Simulation summary

PBEsol ΔSCF on r²SCAN+rVV10 geometries gives a surface O atom (bonded to 2 Hf, and to C of the adsorbate; 0.7 Å below the adsorbate-free surface's top heavy atom) beside intact adsorbed Co(CO)3(NO) on monoclinic HfO2(-111) hydroxylated to 2.3 bridged and 2.3 terminal OH groups/nm² (surface coverage 0.76 nm⁻²) (remark: its lab check passed, but had no case like this; a bond of the surface opens) an O 1s binding energy (referenced to the vacuum level of the adsorbate-free surface, calibrated to one measured line) of 536.84 eV and a ΔEB(O 1s) relative to the substrate line of 1.49 eV.
r²SCAN ΔSCF on r²SCAN+rVV10 geometries gives an O atom (in HORu; bonded to H and Ru; accepting an H bond from O) of the adsorbed product of the step O-Ru(EtCp)* + H2O + H2O → O-Ru(OH)* + EtCpH + H2O (earlier: Ru(EtCp)(dmpd) binds at O-H and loses dmpd as Hdmpd; dmpd = 2,4-dimethylpentadienyl) on α-cristobalite SiO2 (101) with silanol number αOH = 4.9 nm⁻² (single silanols) (surface coverage 0.61 nm⁻²) (remark: its lab check passed, but had no case like this; the product may have lower forms) an O 1s binding energy (referenced to the vacuum level of the adsorbate-free surface, calibrated to one measured line) of 537.77 eV, a ΔEB(O 1s) relative to the substrate line of -0.20 eV, an O 1s core-level shift excluding final-state screening, relative to the same line of the substrate of 0.16 eV and a core-hole screening contribution to the O 1s BE shift relative to the substrate signal of -0.36 eV.
PBEsol ΔSCF on r²SCAN+rVV10 geometries predicts that a surface O atom (bonded to H and 2 Al, and to Mg of the adsorbate; level with the adsorbate-free surface's top heavy atom; one of 3 alike) beside intact adsorbed Mg(EtCp)2 on hydroxylated α-Al2O3(0001) surface with 15.3 bridging OH groups per nm² (surface coverage 0.73 nm⁻²) (remark: its lab check passed, but had no case like this; partly dissociated, with a bond stretched by over 18%) has an O 1s binding energy (referenced to the vacuum level of the adsorbate-free surface, calibrated to one measured line) of 536.00 eV and a ΔEB(O 1s) relative to the substrate line of 1.65 eV.